LiTl3Mo2O8 in P6_3mc / r²SCAN with the gap of HSE06, with independent particles / thin-film extinction coefficient (k) at λ = 365 nm 0.00 / Re(ñ) of the film at 365 nm 2.30
Sc5AsSe4 in Immm / r²SCAN, with independent particles / thin-film extinction coefficient (k) at λ = 365 nm 1.07 / Re(ñ) of the film at 365 nm 2.51
Ca3Ag6In5 in Immm / r²SCAN, with independent particles / thin-film extinction coefficient (k) at λ = 365 nm 2.46 / Re(ñ) of the film at 365 nm 1.33
TlCu2O2 in Imma / r²SCAN with the gap of HSE06, with independent particles / thin-film extinction coefficient (k) at λ = 365 nm 0.75 / Re(ñ) of the film at 365 nm 3.42
Sc5N4 in I4/m / r²SCAN, with independent particles / thin-film extinction coefficient (k) at λ = 365 nm 1.06 / Re(ñ) of the film at 365 nm 2.84
YTcSi in P4/nmm / r²SCAN, with independent particles / thin-film extinction coefficient (k) at λ = 365 nm 2.52 / Re(ñ) of the film at 365 nm 2.38
Hf3AlC2 MAX phase / r²SCAN, with independent particles / thin-film extinction coefficient (k) at λ = 365 nm 2.32 / Re(ñ) of the film at 365 nm 2.67
CrTa3S6 in P6_322 / r²SCAN+rVV10, with independent particles / thin-film extinction coefficient (k) at λ = 365 nm 1.36 / Re(ñ) of the film at 365 nm 2.95
Sc5BiSb4 in C2/m / r²SCAN, with independent particles / thin-film extinction coefficient (k) at λ = 365 nm 2.46 / Re(ñ) of the film at 365 nm 2.78
Ho5SiS5 in Cm / r²SCAN, with independent particles / thin-film extinction coefficient (k) at λ = 365 nm 0.73 / Re(ñ) of the film at 365 nm 2.50
LiGdSn2 in P4/mmm / r²SCAN, with independent particles / thin-film extinction coefficient (k) at λ = 365 nm 2.52 / Re(ñ) of the film at 365 nm 1.88
YCu4Hg in F-43m / r²SCAN, with independent particles / thin-film extinction coefficient (k) at λ = 365 nm 2.67 / Re(ñ) of the film at 365 nm 1.86
LaZnSbO in P4/nmm / r²SCAN with the gap of HSE06, with independent particles / thin-film extinction coefficient (k) at λ = 365 nm 1.92 / Re(ñ) of the film at 365 nm 4.59
ordered Hf0.25Zr0.75 in P-6m2 / r²SCAN, with independent particles / thin-film extinction coefficient (k) at λ = 365 nm 3.19 / Re(ñ) of the film at 365 nm 1.96
Mg3Ag5 in Cmmm / r²SCAN, with independent particles / thin-film extinction coefficient (k) at λ = 365 nm 2.52 / Re(ñ) of the film at 365 nm 0.68
Ni2Ga in P6_3/mmc / r²SCAN, with independent particles / thin-film extinction coefficient (k) at λ = 365 nm 1.83 / Re(ñ) of the film at 365 nm 2.32
Sc9Ni5Ge8 in Immm / r²SCAN, with independent particles / thin-film extinction coefficient (k) at λ = 365 nm 2.23 / Re(ñ) of the film at 365 nm 2.68
Pd2Te in Pnma / r²SCAN, with independent particles / thin-film extinction coefficient (k) at λ = 365 nm 2.17 / Re(ñ) of the film at 365 nm 2.14
TiSb2 in I4/mcm / r²SCAN, with independent particles / thin-film extinction coefficient (k) at λ = 365 nm 3.75 / Re(ñ) of the film at 365 nm 3.61
Fe2Rh5Ge in P4/mmm / r²SCAN, with independent particles / thin-film extinction coefficient (k) at λ = 365 nm 3.46 / Re(ñ) of the film at 365 nm 2.04
Bi2MgSnO6 in R3 / r²SCAN+rVV10 with the gap of HSE06, with independent particles / thin-film extinction coefficient (k) at λ = 365 nm 0.00 / Re(ñ) of the film at 365 nm 2.51
BaLa3Te4 in Cmmm / r²SCAN+rVV10, with independent particles / thin-film extinction coefficient (k) at λ = 365 nm 0.61 / Re(ñ) of the film at 365 nm 2.83
YPt2Al2 in I4/mmm / r²SCAN, with independent particles / thin-film extinction coefficient (k) at λ = 365 nm 1.94 / Re(ñ) of the film at 365 nm 2.19
Sr3In in P6_3/m / r²SCAN, with independent particles / thin-film extinction coefficient (k) at λ = 365 nm 1.82 / Re(ñ) of the film at 365 nm 1.15